Calculated properties

Crystal & Symmetry & System & Theory & Isomer shift against CaSnO3 or SnO2 (Sn) [mm/s] & Quadrupole splitting (Sn) [mm/s] & Field gradient Vzz (Sn) [×10²¹ V/m²] & Field gradient's asymmetry (Sn) \\
\hline
Sn$_{2}$GeAsP$_{2}$ & Fmm2, orthorhombic & Sn-119 Moessbauer spectrometry & r²SCAN & 2.28 & 0.25 & -2.91 & 0.55 \\
Ti$_{8}$Sn$_{2}$Sb & C2/m, monoclinic & Sn-119 Moessbauer spectrometry & r²SCAN & 1.58 & -0.39 & 4.72 & 0.14 \\